Computed values

In on Ga's site next to S on O's site in beta-Ga2O3 (C2/m) (charge +1, spin 1/2, on the O site with 3 Ga at a mean 1.91 Å and the Ga site with 6 O at a mean 2.00 Å, about C1 symmetry, nucleus: Ga with 5 O at 1.93 to 2.08 Å and 1 S at 2.34 Å, 2.34 Å from the atom with the most spin) was studied in DD-PBE0 on HSE06 geometries (remark: this charge is never the stable one; the isotropic part lacks core polarization), where its isotropic hf interaction constant a of ⁶⁹Ga equals -28.6 MHz and its b(⁶⁹Ga) (axial hf term, A∥ = a + 2b) equals 0.44 MHz.
The Sc(Ga)-V(Ga) associate in wurtzite GaN (P6_3mc) (charge -2, spin 1/2, about C1 symmetry, nucleus: Ga with 4 N at 1.92 to 1.96 Å, 1.92 Å from the atom with the most spin, the higher in isotropic coupling's size of 2 such) was studied in HSE06 (remark: the isotropic part lacks core polarization), where its isotropic hf interaction constant a of ⁶⁹Ga equals -103 MHz and its b(⁶⁹Ga) (axial hf term, A∥ = a + 2b) equals 1.11 MHz.
The Si(Ga)-H(i) associate in zinc-blende GaAs (charge +1, spin 1/2, about C3v symmetry, nucleus: Ga with 4 As at 2.44 to 2.46 Å, 6.8 Å from the atom with the most spin, mean of 3 alike) was studied in DD-PBE0 on HSE06 geometries (remark: this charge is never the stable one; the isotropic part lacks core polarization), where its isotropic hf interaction constant a of ⁶⁹Ga equals 28.8 MHz and its b(⁶⁹Ga) (axial hf term, A∥ = a + 2b) equals 1.66 MHz.